HSE06 (relaxed in HSE06) gives the Cl-for-O substitution in amorphous In-Ga oxide with 1 In to every 1 Ga (remark: a learned potential made the glass; not checked against measurements) a standard deviation σ of the site-resolved reaction energies for filling oxygen vacancies of charge +2 from ½Cl2 to give defects of charge +1 with the Fermi level at the bottom of the conduction band of 0.63 eV.
DFT-HSE06 gives the F_O defect in a-In-Ga-Zn-O with a cation ratio of In:Ga:Zn = 10:1:1 (remark: a learned potential made the glass; not checked against measurements) a standard deviation σ of the site-resolved reaction energies for filling oxygen vacancies of charge +2 from ½F2 to give defects of charge +1 with the Fermi level at the bottom of the conduction band of 0.30 eV.
HSE06 (relaxed in HSE06) gives the F_O defect in a-In-Ga-Zn-O with a cation ratio of In:Ga:Zn = 1:3:2 (remark: a learned potential made the glass; not checked against measurements; the sites that gave a value needn't be typical) a standard deviation σ of the site-resolved reaction energies for filling oxygen vacancies of charge 0 from ½F2 to give defects of charge +1 with the Fermi level at the bottom of the conduction band of 0.35 eV.
HISS gives the Cl_O defect in a-In-Ga-Zn-O with a cation ratio of In:Ga:Zn = 4:2:3 (remark: a learned potential made the glass; not checked against measurements) a standard deviation σ of the site-resolved reaction energies for filling oxygen vacancies of charge 0 from ½Cl2 to give defects of charge +1 with the Fermi level at the bottom of the conduction band of 0.23 eV and a standard deviation σ of the site-resolved reaction energies for filling oxygen vacancies of charge +2 from ½Cl2 to give defects of charge +1 with the Fermi level at the bottom of the conduction band of 0.58 eV.
DFT-HSE06 predicts that the N-for-O substitution in amorphous In-Ga oxide with 1 In to every 5 Ga (remark: a learned potential made the glass; not checked against measurements, and a related check on crystals missed; the sites that gave a value needn't be typical) has a standard deviation σ of the site-resolved reaction energies for filling oxygen vacancies of charge +2 from ½N2 to give defects of charge -1 with the Fermi level at the bottom of the conduction band of 1.14 eV.
DFT-r2SCAN predicts that N on O's site in amorphous Ga-Zn oxide (Ga:Zn = 5:1) (remark: a learned potential made the glass; not checked against measurements, and a related check on crystals missed) has a standard deviation σ of the site-resolved reaction energies for filling oxygen vacancies of charge 0 from ½N2 to give defects of charge -1 with the Fermi level at the bottom of the conduction band of 0.41 eV.